{"compound": "TaTiSiGe", "space_group": "Pmmm", "system": "(010)-plane biaxial strain: -3%, cell clamped out of plane", "method": "revTPSS", "density of electronic states g(E) within roughly 0.2 eV on either side of the Fermi level [states/eV per atom]": 0.429}
{"compound": "GaIn₂SbAs₂", "space_group": "P3m1", "method": "r2SCAN+D3(BJ)", "density of electronic states g(E) within roughly 0.2 eV on either side of the Fermi level [states/eV per atom]": 0.054}
{"compound": "NiIrSi₂", "space_group": "Pmn2₁", "method": "LDA", "density of electronic states g(E) within roughly 0.2 eV on either side of the Fermi level [states/eV per atom]": 0.179}
{"compound": "BaSi", "space_group": "Cmcm", "system": "+3% biaxial strain in the (001) plane", "method": "PBE+D3(BJ)+SOC", "density of electronic states g(E) within roughly 0.2 eV on either side of the Fermi level [states/eV per atom]": 0.385}
{"compound": "ZrCo₂SrO₆", "space_group": "P4/mmm", "system": "at a pressure of 9 GPa", "method": "PBEsol", "remark": "doubtful", "density of electronic states g(E) within roughly 0.2 eV on either side of the Fermi level [states/eV per atom]": 0.377}
{"compound": "Au3In4", "space_group": "I4/mmm", "method": "WC", "density of electronic states g(E) within roughly 0.2 eV on either side of the Fermi level [states/eV per atom]": 0.290}
{"compound": "tetragonal MoB", "method": "LDA", "density of electronic states g(E) within roughly 0.2 eV on either side of the Fermi level [states/eV per atom]": 0.335}
{"compound": "ReWS₃Se", "space_group": "P3m1", "method": "r2SCAN", "density of electronic states g(E) within roughly 0.2 eV on either side of the Fermi level [states/eV per atom]": 0.410}
{"compound": "NiPdSi₂", "space_group": "P2₁/m", "system": "ε_biax = +4.5% in the (001) plane", "method": "PBE", "density of electronic states g(E) within roughly 0.2 eV on either side of the Fermi level [states/eV per atom]": 0.305, "elastic strain energy [meV per atom]": 33.70, "avg. in-plane stress (+ = tension) [GPa]": 7.739}
{"compound": "TaS₂", "system": "ultrathin sheet", "method": "PBE", "density of electronic states g(E) within roughly 0.2 eV on either side of the Fermi level [states/eV per atom]": 0.513}
{"compound": "GaNi₂As", "space_group": "Pmc2₁", "system": "shear strain of +1.5% between the [010] and [001] directions", "method": "vdW-DF-C09", "density of electronic states g(E) within roughly 0.2 eV on either side of the Fermi level [states/eV per atom]": 0.380}
{"compound": "Cu₅Pt", "space_group": "R3̄m", "method": "PBE", "density of electronic states g(E) within roughly 0.2 eV on either side of the Fermi level [states/eV per atom]": 0.433}
{"compound": "FeCo", "space_group": "P3m1", "method": "r2SCAN+rVV10", "density of electronic states g(E) within roughly 0.2 eV on either side of the Fermi level [states/eV per atom]": 0.739, "spin polarization near the Fermi level [%]": -65.31, "largest atomic spin magnetic moment [μ_B]": 2.740, "observed": "FeCo (Pm-3m): ordered moment = 2.9 μB (for Fe)"}
{"compound": "Sn₄Co₂NiPd", "space_group": "P3̄m1", "method": "vdW-DF-C09", "density of electronic states g(E) within roughly 0.2 eV on either side of the Fermi level [states/eV per atom]": 0.627}
{"compound": "SnMgLi₂Ge₂", "space_group": "R3m", "system": "ε_biax = +1.6% in the (0001) plane", "method": "PBE", "density of electronic states g(E) within roughly 0.2 eV on either side of the Fermi level [states/eV per atom]": 0.174, "elastic strain energy [meV per atom]": 2.936, "avg. in-plane stress (+ = tension) [GPa]": 1.413}
{"compound": "Ir2Sb", "space_group": "Fm-3m", "method": "WC", "density of electronic states g(E) within roughly 0.2 eV on either side of the Fermi level [states/eV per atom]": 0.326, "average Fermi velocity [10⁵ m/s]": 9.917}
{"compound": "Al₂Ru₃Cu", "space_group": "P3̄m1", "method": "r2SCAN", "density of electronic states g(E) within roughly 0.2 eV on either side of the Fermi level [states/eV per atom]": 1.069}
{"compound": "Al₃Ga₂N₄As", "space_group": "Imm2", "method": "TPSS", "density of electronic states g(E) within roughly 0.2 eV on either side of the Fermi level [states/eV per atom]": 0.109}
{"compound": "PbCuZr", "space_group": "P6₃/mmc", "system": "at the lattice parameters of GdCuPb", "method": "LDA (VWN)", "remark": "doubtful", "density of electronic states g(E) within roughly 0.2 eV on either side of the Fermi level [states/eV per atom]": 0.673}
{"compound": "Nb2CAs MAX phase", "space_group": "P63/mmc", "system": "-1.5% biaxial strain in the (0001) plane", "method": "LDA", "density of electronic states g(E) within roughly 0.2 eV on either side of the Fermi level [states/eV per atom]": 0.382}
{"compound": "ZrHf₂CN₂", "space_group": "I4mm", "method": "LDA", "density of electronic states g(E) within roughly 0.2 eV on either side of the Fermi level [states/eV per atom]": 0.242}
{"compound": "ZnCu₂Ni", "space_group": "P4/mmm", "system": "at a pressure of 1.5 GPa", "method": "PBEsol", "density of electronic states g(E) within roughly 0.2 eV on either side of the Fermi level [states/eV per atom]": 0.278, "average Fermi velocity [10⁵ m/s]": 6.378, "ħω_p (directional average) [eV]": 5.918, "ħω_p,ab [eV]": 6.531, "bare c-axis plasma frequency ω_p,c [eV]": 4.445, "ρ_0λ averaged over transport directions [10⁻¹⁶ Ω m²]": 11.24}
{"compound": "CsCl-type SiRu", "space_group": "Pm-3m", "method": "LDA", "remark": "doubtful", "density of electronic states g(E) within roughly 0.2 eV on either side of the Fermi level [states/eV per atom]": 0.110}
{"compound": "CuInO2", "space_group": "P4mm", "system": "at 8 GPa", "method": "PBE", "density of electronic states g(E) within roughly 0.2 eV on either side of the Fermi level [states/eV per atom]": 0.268, "average Fermi velocity [10⁵ m/s]": 6.025}
{"compound": "VInSr₂O₆", "space_group": "P4/mmm", "method": "rSCAN", "density of electronic states g(E) within roughly 0.2 eV on either side of the Fermi level [states/eV per atom]": 0.076}
{"compound": "Zr3Bi", "space_group": "P63/mmc", "method": "PBEsol", "density of electronic states g(E) within roughly 0.2 eV on either side of the Fermi level [states/eV per atom]": 1.202}
{"compound": "CuCsI₃", "space_group": "P6₃/mmc", "method": "PBEsol+D3(BJ)", "density of electronic states g(E) within roughly 0.2 eV on either side of the Fermi level [states/eV per atom]": 0.880}
{"compound": "Ga₄N₃P", "space_group": "P3m1", "system": "ε_biax = -3% in the (101̄0) plane", "method": "PBE", "density of electronic states g(E) within roughly 0.2 eV on either side of the Fermi level [states/eV per atom]": 0.048, "elastic strain energy [meV per atom]": 22.10, "avg. in-plane stress (+ = tension) [GPa]": -8.632}
{"compound": "Cu3Au-type PtNi₃", "method": "LDA (VWN)", "density of electronic states g(E) within roughly 0.2 eV on either side of the Fermi level [states/eV per atom]": 1.726, "spin polarization near the Fermi level [%]": -58.11, "largest atomic spin magnetic moment [μ_B]": 0.617}
{"compound": "MoReTe4", "space_group": "P-6m2", "method": "vdW-DF-cx", "density of electronic states g(E) within roughly 0.2 eV on either side of the Fermi level [states/eV per atom]": 0.647}
{"compound": "TaNb3P4", "space_group": "Imm2", "method": "PBEsol", "density of electronic states g(E) within roughly 0.2 eV on either side of the Fermi level [states/eV per atom]": 0.207}
{"compound": "Ga₂NP", "space_group": "P3m1", "system": "ε_biax = -2.4% in the (0001) plane", "method": "PBE", "density of electronic states g(E) within roughly 0.2 eV on either side of the Fermi level [states/eV per atom]": 0.086}